Simulation summary

Cu-substituted Mo site at the tetragonal MoSi2(110)–β-Si3N4(0001) coincidence-lattice interface, one solute atom per 0.53 nm², matched at 3:1 surface cells, rotated by 29.9°, Si3N4 strained by 3.1% and 2.8% by DFT (r2SCAN) (remark: not checked against measurements; an idealized interface, with no sites tried inside the Si3N4; the fracture surfaces are metastable) => energy to move a solute from a substitutional site in bulk MoSi2 to the MoSi2 fracture surface (negative if bound) -3.04 eV
C on the Si site at the coincidence interface between tetragonal MoSi2(110) and N-terminated TiN(111), one solute atom per 0.71 nm², matched at 4:9 surface cells, rotated by 0.1°, TiN strained by 0.9% and 0.6% by DFT (r2SCAN) (remark: not checked against measurements; an idealized interface, with no sites tried inside the TiN; the fracture surfaces are metastable) => ΔE_seg (substitutional site in bulk MoSi2 → TiN fracture surface, < 0 if bound) -1.72 eV
tetragonal MoSi2(110)/bcc Ta(110) coincidence interface with Al substituting for Mo, one solute atom per 1.06 nm², matched at 3:7 surface cells, rotated by 24.7°, Ta strained by 1.4% and -3.1% by DFT (r2SCAN) (remark: not checked against measurements; an idealized interface, with no sites tried inside the Ta; the conductor would break within itself first) => segregation energy to the Ta free surface created by fracture, relative to a substitutional solute in bulk MoSi2 (negative if bound) -2.36 eV